Computed values

4H-silicon carbide, substitutional Pb impurity at the C site (PbC), 4H polytype, hexagonal C site, neutral charge state, defect concentration 1 × 10²⁰ cm⁻³, orientationally averaged by HSE06 (partly with r2SCAN force constants) + T-matrix and Boltzmann transport (remark: the same calculation in r2SCAN missed its lab check; from a small supercell, whose images affect the defect strongly) -> phononic thermal conductivity k_ph at 200 K 160 W/(m K), phononic thermal conductivity k_ph at 400 K 105 W/(m K), phononic thermal conductivity k_ph at 600 K 80.3 W/(m K)